Ba<sub>2</sub>RuO<sub>2</sub>Se<sub>2</sub> (#12), T = 600 K; DFT (r2SCAN); median group velocity of heat-carrying phonons along the direction of highest thermal conductivity: 1.4 km s⁻¹; τ<sub>median</sub> of heat carriers along the axis of largest κ: 4.1 ps
KNdGeS<sub>4</sub> (#4), T = 300 K; r²SCAN+rVV10; median group speed of heat-carrying modes in the direction of poorest heat conduction: 1.1 km s⁻¹; median relaxation time of heat-carrying phonons along the lowest-κ direction: 10 ps